Calculated properties

Calculations on gaseous TiF2(NMe2)2 (name: bis(dimethylamido)difluorotitanium) with binary-encounter-Bethe (BEB) theory on G0W0 levels//ωB97X-D3(BJ) (remark: not checked against measurements) yield an electron-impact TICS at 10 eV of 0.262 Å², an electron-impact TICS at 12 eV of 0.833 Å², an electron-impact TICS at 15 eV of 2.36 Å², an electron-impact TICS at 20 eV of 6.95 Å², an electron-impact TICS at 30 eV of 14.1 Å² and an electron-impact TICS at 50 eV of 20.4 Å².
With binary-encounter-Bethe (BEB) theory on G0W0 levels//ωB97X-D3(BJ), we obtain for gaseous SnMe(vinyl) (name: methyl(vinyl)tin) (remark: not checked against measurements) an electron-impact TICS at 10 eV of 0.575 Å², an electron-impact TICS at 12 eV of 1.69 Å², an electron-impact TICS at 15 eV of 3.47 Å², an electron-impact TICS at 20 eV of 6.66 Å², an electron-impact TICS at 30 eV of 10.7 Å² and an electron-impact TICS at 50 eV of 13.3 Å².
Calculations on gaseous NbI2 (name: niobium diiodide) with binary-encounter-Bethe (BEB) theory on G0W0 levels//ωB97X-D3(BJ) (remark: not checked against measurements) yield an electron-impact TICS at 10 eV of 0.399 Å², an electron-impact TICS at 12 eV of 2.53 Å², an electron-impact TICS at 15 eV of 6.08 Å², an electron-impact TICS at 20 eV of 10.3 Å², an electron-impact TICS at 30 eV of 14.8 Å² and an electron-impact TICS at 50 eV of 16.9 Å².
Calculations on gaseous MoMeF3 (name: trifluoro(methyl)molybdenum) with binary-encounter-Bethe (BEB) theory on G0W0 levels//ωB97X-D3(BJ) (remark: not checked against measurements) yield an electron-impact TICS at 10 eV of 0.0620 Å², an electron-impact TICS at 12 eV of 0.285 Å², an electron-impact TICS at 15 eV of 0.844 Å², an electron-impact TICS at 20 eV of 3.01 Å², an electron-impact TICS at 30 eV of 6.50 Å² and an electron-impact TICS at 50 eV of 9.80 Å².
Calculations on gaseous HfCl3(NMe2) (name: trichloro(dimethylamido)hafnium) with binary-encounter-Bethe (BEB) theory on G0W0 levels//ωB97X-D3(BJ) (remark: not checked against measurements) yield an electron-impact TICS at 10 eV of 0.0649 Å², an electron-impact TICS at 12 eV of 0.399 Å², an electron-impact TICS at 15 eV of 3.13 Å², an electron-impact TICS at 20 eV of 8.51 Å², an electron-impact TICS at 30 eV of 15.8 Å² and an electron-impact TICS at 50 eV of 21.4 Å².
Calculations on gaseous IrOBr3 (name: tribromooxoiridium) with binary-encounter-Bethe (BEB) theory on G0W0 levels//ωB97X-D3(BJ) (remark: not checked against measurements) yield an electron-impact TICS at 10 eV of 0.0863 Å², an electron-impact TICS at 12 eV of 1.01 Å², an electron-impact TICS at 15 eV of 3.75 Å², an electron-impact TICS at 20 eV of 8.49 Å², an electron-impact TICS at 30 eV of 14.4 Å² and an electron-impact TICS at 50 eV of 18.8 Å².
With binary-encounter-Bethe (BEB) theory on G0W0 levels//ωB97X-D3(BJ), we obtain for gaseous GeCl2(OiPr) (name: dichloro(isopropoxo)germanium) (remark: not checked against measurements) an electron-impact TICS at 10 eV of 0.0632 Å², an electron-impact TICS at 12 eV of 0.362 Å², an electron-impact TICS at 15 eV of 2.51 Å², an electron-impact TICS at 20 eV of 7.18 Å², an electron-impact TICS at 30 eV of 13.8 Å² and an electron-impact TICS at 50 eV of 19.2 Å².
Calculations on gaseous NbH4 (name: niobium tetrahydride) with binary-encounter-Bethe (BEB) theory on G0W0 levels//ωB97X-D3(BJ) (remark: not checked against measurements) yield an electron-impact TICS at 10 eV of 0.132 Å², an electron-impact TICS at 12 eV of 0.467 Å², an electron-impact TICS at 15 eV of 2.02 Å², an electron-impact TICS at 20 eV of 4.09 Å², an electron-impact TICS at 30 eV of 6.29 Å² and an electron-impact TICS at 50 eV of 7.53 Å².